DFT results

PBEsol on HSE06 geometries gives a boron–beryllium defect pair (B_{Ga}–Be_{i}) in GaN (charge +1, spin 1/2, about Cs symmetry, nucleus: Be with 3 N at 1.62 to 1.80 Å, 1 B at 1.89 Å and 3 Ga at 2.38 to 2.54 Å, part of the defect, 1.89 Å from the atom with the most spin) (remark: this charge is never the stable one) an isotropic ⁹Be hyperfine coupling a of 0.21 MHz, an axial ⁹Be hyperfine coupling b (A∥ = a + 2b) of -0.64 MHz, a quadrupole coupling eQVzz/h of ⁹Be of -1.19 MHz and a net spin on the atom (in its Voronoi cell) of 0.024 electrons.
RPBE//rev-vdW-DF2 predicts that adsorbed Al(CH3)3Cl → adsorbed Al(CH3)3 + adsorbed Cl on θ-CuAl2(101) with Al/Cu termination (remark: this method puts whole depositions too far uphill) has a reaction energy (each species adsorbed separately) of -0.15 eV.
GGA-PBEsol predicts that the band of the Si-O stretch of OH bonded to Si (mixed with the motion of the slab's own bonds; 3 modes per cell) at the reacting site after the step Al-O-H* + HfCl4 → Al-O-HfCl3* + HCl (earlier: AlMe3 monomer binds at O-H and loses Me as CH4, then H2O replaces the grafted group's Me with OH, releasing CH4 (twice)) on hydroxylated α-cristobalite SiO2(101) (single silanols, 4.9 OH/nm²) (cell area 1.6 nm²) (remark: the product may have lower forms) has a mean length of the stretching bonds of 1.632 Å.
r²SCAN predicts that InGaZnO4 (R3m) containing 1.4×10²¹ cm⁻³ of Br_O defects (2.78% of O sites) (crystal with Ga and Zn in separate layers, periodic array of neutral dopants, site beside 1 Ga and 3 Zn, at the undoped r2SCAN lattice, site symmetry m) (remark: not checked against measurements; the cell's shape limits the site symmetry) has a mean nearest-neighbor distance of Br of 2.450 Å, a shortest nearest-neighbor distance of Br of 2.421 Å, a longest nearest-neighbor distance of Br of 2.536 Å, a displacement of Br from the lattice site of 0.33 Å and a mean nearest-neighbor distance of the replaced atom in the undoped host of 1.988 Å.
rev-vdW-DF2 predicts that the surface step HCl_ads → Cl_ads + H_ads on tetragonal WSi2(112) (Si-terminated) with 8.0 Cl per nm² preadsorbed (surface cell area 1.24 nm²) (remark: the layer has a lower arrangement that the search missed; the surface itself rearranges; counts from the reactant's rearranged layer; may include a further rebuilding of the surface) has a Cl-H distance in the transition state (breaking bond) of 1.48 Å, a magnitude of the transition state's imaginary frequency (rigid slab) of 379 cm-1, a net Bader charge on the adsorbate in the transition state of -0.21 e and a zero-point correction to the forward barrier of -0.07 eV.
r2SCAN+rVV10 gives zinc blende AlN co-doped with 12.5% Li and 12.5% Ta on the cation sites (zero external stress, random alloy modelled by one Al36Li6Ta6N48 SQS) (remark: not checked against measurements) an energy relative to the wurtzite phase of -10.1 meV per formula unit.
r2SCAN ΔSCF on HSE06 geometries gives an As atom (bonded to 1 Ga at 2.52 Å and 2 In at 2.59 to 2.63 Å; 2.7 Å from the defect's centre; 1.9 Å into the In0.5Ga0.5As from the interface) at a Ga dangling bond (backed by two As and one O) with Si in place of the Ga (charge 0; 0.2 Å into the In0.5Ga0.5As from the interface) in a stack of Al2O3-covered, cation-terminated In0.5Ga0.5As(001) (remark: atoms' shifts narrowly missed their lab check; one small model of the interface; the alloy is an ordered stand-in) a core-level As 3d binding-energy shift (relative to the same atom without the defect) of -0.10 eV.
r2SCAN-D4/SMD//B3LYP-D4 gives aqueous-phase H2SO5 oxidation of the Ge-H bond in the GeH2(GeH3)-H cluster model of Ge (one-step oxidation mechanism, with 3 additional explicit waters, etchant as a preformed complex at 1 M) (remark: this method missed its lab check) a Gibbs energy of the reactant complex relative to the separated reactants (25 °C) of 26.9 kJ/mol, a Gibbs energy of the transition state relative to the separated reactants (Ge-O forms, H-O forms, Ge-H breaks, O-O breaks and H transfer, 25 °C) of 61.7 kJ/mol and a Gibbs energy of the product complex relative to the separated reactants (25 °C) of -357.0 kJ/mol.
r2SCAN+rVV10 predicts that the reaction O-H* + Ge(OMe)4 → O-Ge(OMe)3* + MeOH (first ligand exchange) on hydroxylated α-Al2O3(0001) (15.3 bridging OH nm⁻²) (1.37 nm² supercell) has a highest occupied level of the slab (before the step, relative to vacuum) of -5.57 eV, a lowest unoccupied level of the slab (before the step, relative to vacuum) of -0.60 eV, a highest occupied level of the slab (after the step, with any gaseous product gone, relative to vacuum) of -5.39 eV and a lowest unoccupied level of the slab (after the step, with any gaseous product gone, relative to vacuum) of -0.65 eV.
r2SCAN+rVV10 predicts that one Br atom on free-standing monolayer h-BN with a six-atom hole (one ring) (where it lands) has a distance from the sheet's mid-plane of 0.01 Å, a Bader charge of Br of -0.34 e, a magnetic moment in the PAW sphere of Br of 0.30 μB, a shortest distance from the guest Br to the sheet's B of 1.99 Å, a largest displacement of an atom of the sheet of 0.30 Å and a net spin moment of 1 μB.
r²SCAN gives an O atom (bonded to 3 In and 1 Ga; 3.05 Å from the defect) at interstitial H (charge +1; as a hydroxyl; nearest metals Ga at 2.4 Å, Ga at 2.6 Å, Ga at 2.7 Å, In at 2.8 Å and In at 2.9 Å) in non-crystalline In-Ga oxide of metal composition In:Ga = 1:5 (remark: not checked against measurements; a learned potential made the glass; without the cell's charged background, about 0.2 eV higher per unit of positive charge; with the core hole its sign may differ) an initial-state O 1s binding-energy shift (relative to its element's mean in the defect-free film) of -0.04 eV and an initial-state O 1s binding-energy shift (relative to the same atom without the defect) of -0.15 eV.
TASK predicts that V_O + 2 F near the a-HfO2/a-Al2O3 interface (distance from interface 1 into the amorphous Al2O3: 0.1 Å) (remark: one site in one model; shallow levels aren't counted; includes a wider rearrangement of the stack; its depth differs with its charge) has a stable charge with the Fermi level at the VBM of amorphous HfO2 of 2 e and a stable charge with the Fermi level at the CBM of amorphous HfO2 of 0.00 e.
r2SCAN+rVV10 gives rs-Al0.75Sc0.25N with cation-site vacancy fraction 2.08% and N-site vacancy fraction 2.08%, both compensating (zero external stress, random alloy modelled by one Al35Sc12N47 SQS) (remark: this method missed its lab check) an energy relative to the wurtzite phase of 119.0 meV per formula unit.
HISS predicts that an O vacancy with added N near the interface of amorphous HfO2 on amorphous SiO2 (2.7 Å into the amorphous HfO2 from interface 1) (remark: one site in one model; includes a wider rearrangement of the stack; a lower structure may be missing; the passivant doesn't stay bonded at the defect; not checked against measurements) has a binding energy (positive if bound) relative to a free N atom (Fermi level at the VBM of amorphous HfO2) of 6.63 eV.
RPBE//r2SCAN+rVV10 predicts that the reaction N-H* + Cu(hfac)2 → N-Cu(hfac)* + Hhfac (first ligand exchange) on β-Si3N4(0001) with mixed NH2 (6.0 per nm²) and NH (6.0 per nm²) termination (1.50 nm² surface cell) (remark: not checked against measurements) has an adsorption energy before reaction (negative if bound) of 0.34 eV, a reaction energy (from the separated reactants to the separated products) of 0.89 eV, a reaction energy (from the separated reactants to the separated products, at the best site found) of 0.67 eV, a reaction energy (from the separated reactants to the adsorbed products, before desorption) of 1.24 eV and a desorption energy of the gaseous product of -0.35 eV.
RPBE//rev-vdW-DF2 predicts that iPr-dad adsorbed on Ni/Si-terminated NiSi(010) (axes b < a < c) (iPr-dad: 1,4-diisopropyl-1,4-diazabutadiene) (remark: the same calculation in rev-vdW-DF2 missed its lab check; may include a sideways shift of the top layer, which this method favours) has an adsorption energy (negative if bound) of -1.27 eV and a formation energy (against CH4(g), NH3(g) and H2(g)) of 8.33 eV.
optB88-vdW//rev-vdW-DF2 gives PtO(MeCp) adsorbed on Pt(111) (remark: the same calculation in rev-vdW-DF2 missed its lab check; an adsorbate's ring lies on the surface, and has nearly left its metal) a formation energy (against Pt(s), CH4(g), H2O(g) and H2(g)) of 6.79 eV.
PBE0-D3(BJ)//ωB97X-D3(BJ) gives the gas-phase dissociative ionization e⁻ + SiCl(NMe2)3 → SiCl(NMe2)2 + NMe2⁺ (rearranged) + 2 e⁻ (remark: not checked against measurements) a thermochemical threshold energy at 0 K of 9.87 eV.
r²SCAN gives an O atom (bonded to 4 In; 3.06 Å from the defect) at an O vacancy holding two H (charge +2; as one H on metal and a hydroxyl; the missing O was bonded to 3 In and 1 Zn; nearest metals In at 2.1 Å, In at 2.1 Å, In at 2.6 Å, Zn at 2.9 Å and In at 3.2 Å) in non-crystalline In-Zn oxide of metal composition In:Zn = 2:1 (remark: such values missed their lab check; a learned potential made the glass; the sign means little, as η is near 1) a quadrupole coupling C_Q of ¹⁷O of 2.03 MHz and a field-gradient asymmetry η of 0.94.
RPBE//rev-vdW-DF2 predicts that the reaction Ru(EtCp)(dmpd)* → Ru(CH3C(CH2)CHC(CH2)CH2)(EtCp)* + H* on Ru(10-15) precovered with 11.8 H per nm² (1.69 nm² cell, dmpd: 2,4-dimethylpentadienyl) has an energy of the transition state relative to the gas-phase reactant of 1.06 eV.
r²SCAN predicts that a Zn atom (bonded to 4 O; 2.72 Å from the defect) at an O vacancy holding two H (charge +2; as one H on metal and a hydroxyl; the missing O was bonded to 2 Ga and 1 Zn; nearest metals Ga at 1.9 Å, Ga at 1.9 Å, Ga at 2.9 Å, Zn at 3.0 Å and Zn at 3.3 Å) in amorphous Ga-Zn oxide (Ga:Zn = 1:2) (remark: such values missed their lab check; a learned potential made the glass) has a quadrupole coupling C_Q of ⁶⁷Zn of 17.0 MHz and a field-gradient asymmetry η of 0.81.
r2SCAN on HSE06 geometries gives an aluminum–nitrogen defect pair (AlHf–NO) in o-HfO2 (#29) (charge -1, spin 1/2, on the O site with 3 Hf at a mean 2.10 Å, about C1 symmetry, nucleus: O with 1 Al at 1.99 Å and 2 Hf at 2.01 to 2.12 Å, 2.63 Å from the atom with the most spin) (remark: the electron may be partly the host's own; in a test radical the isotropic part was over 25% off the all-electron value) an isotropic ¹⁷O hyperfine coupling a of -8.42 MHz and an axial ¹⁷O hyperfine coupling b (A∥ = a + 2b) of -4.70 MHz.
PBE0-D3(BJ)//ωB97X-D3(BJ) gives the reactant complex of the gas-phase abstraction Ir(EtCp)(CO)2 + Cl → Ir(cyclo[C(CHCH3)CHCHCHCH])(CO)2 + HCl (doublet) (remark: not checked against measurements) an enthalpy at 298 K relative to the separated reactants of -138.0 kJ/mol.
HSE06 on r2SCAN geometries predicts that a Ga atom (bonded to 4 O; 3.31 Å from the defect) at interstitial H (charge -1; as H on metal; nearest metals In at 1.8 Å, In at 1.9 Å, Ga at 2.6 Å, Ga at 3.0 Å and Ga at 3.1 Å) in amorphous In-Ga oxide (In:Ga = 1:2) (remark: such values missed their lab check; a learned potential made the glass; usually not the lowest form at this charge; includes a lasting rearrangement of the glass) has a quadrupole coupling C_Q of ⁷¹Ga of 16.0 MHz.
HSE predicts that a vacancy of Ti in rutile TiO2 (P42/mnm) (net spin 1 μB at charge -1 and 0 μB at charge -2, in a metastable form at charge -2) (remark: one charge is never the lowest (negative U); depends on the cell's size; such barriers missed their lab check, and real ones can be far lower) has a classical capture barrier from the configuration-coordinate curves (electron capture at charge -1) of 0.01 eV and a Marcus capture barrier (electron capture at charge -1) of 0.00 eV.
rev-vdW-DF2 on r2SCAN+rVV10 geometries gives one V atom on free-standing monolayer 1T-TiS2 with two S vacancies, one in each face and as close as they can be (remark: not checked against measurements; the empty opening is metastable; assumes that the spin changes freely; a lower state that displaces an atom of the sheet isn't counted) a barrier to pass through the sheet from its deepest site of 1.29 eV.
r²SCAN gives an O atom (bonded to 1 Ga and 2 Zn; 3.16 Å from the defect) at an O vacancy holding one H (charge +1; as H on metal; the missing O was bonded to 1 Ga and 3 Zn; nearest metals Zn at 2.0 Å, Zn at 2.0 Å, Ga at 2.1 Å, Zn at 2.1 Å and Ga at 3.2 Å) in amorphous Ga-Zn oxide (Ga:Zn = 1:1) (remark: not checked against measurements; a learned potential made the glass; without the cell's charged background, about 0.2 eV higher per unit of positive charge; with the core hole its sign may differ) an initial-state O 1s binding-energy shift (relative to its element's mean in the defect-free film) of -0.35 eV and an initial-state O 1s binding-energy shift (relative to the same atom without the defect) of 0.05 eV.
r²SCAN gives the Mn–C complex, with Mn substituting for Al and C sitting off-center in the Ni vacancy, in AlNi (#221) (structure type: CsCl, supercell size: 108 sites) (remark: not checked against measurements; the lone C has another site of nearly the same energy; may include binding to the vacancy beside C; only an order of magnitude, with no vibrational entropy) a log10 of the equilibrium pairing constant (the pairs' concentration over the product of the lone atoms', all per host atom, in dilute solution at 100 °C) of 9.1 and a log10 of the equilibrium pairing constant (the pairs' concentration over the product of the lone atoms', all per host atom, in dilute solution at 400 °C) of 5.5.
r²SCAN gives an In atom (with a share of the trapped electrons; neighbours O at 2.20, 2.20, 2.25, 2.29 and 2.37 Å; nearest metal In at 2.78 Å; 3.38 Å from the defect) at interstitial H (charge -1; as a hydroxyl; nearest metals In at 2.4 Å, Ga at 2.5 Å, In at 2.8 Å, In at 2.8 Å and In at 3.2 Å) in amorphous oxide with a metal composition of In:Ga:Zn = 2:1:1 (remark: such values missed their lab check, which had only other elements; a learned potential made the glass; it may ionize in a larger cell; metals trap two of the electrons, and in HSE06 such forms are almost never as stable as charge +1; includes a lasting rearrangement of the glass) a quadrupole coupling C_Q of ¹¹⁵In of -306 MHz and a field-gradient asymmetry η of 0.55.
harmonic transition-state theory on rev-vdW-DF2 predicts that the reaction Ti(HN(CH3)2)(N(CH3)2)(NH2)(Cp)* → Ti(N(CH3)2)(NH2)(Cp)* + HN(CH3)2* on N/Ti-terminated TiN(100) (remark: this method missed its lab check on barriers) has a log10 of the forward rate constant in s⁻¹ (200 °C) of 9.6, a log10 of the forward rate constant in s⁻¹ (300 °C) of 10.2, a log10 of the forward rate constant in s⁻¹ (400 °C) of 10.6 and a log10 of the backward rate constant in s⁻¹ (300 °C, per site at unit coverages) of -3.2.
rev-vdW-DF2 gives an ordered monolayer of the thiol C8H18S (R-SH → RS* + ½ H2, R = octyl) on bare CoSi2(111), ending in a Si-Co-Si trilayer (areal density 5.47 nm⁻², 2-molecule supercell) (remark: not checked against measurements) a reaction energy per molecule (from the uncoated surface and the gas, negative if favourable) of -1.25 eV, a reaction energy per area (from the uncoated surface and the gas, negative if favourable) of -6.8 eV/nm² and a work function of the uncoated surface of 5.31 eV.
PBEsol on r2SCAN geometries gives an extra Co atom in amorphous SiO2 with one OH group to six Si (charge -1, Fermi level at mid-gap, mean over cells' lowest sites) (remark: not checked against measurements; the glass is a bond-switching model) a solution energy (against bulk Co) of 4.49 eV and a solution energy (against a free Co atom) of -1.33 eV.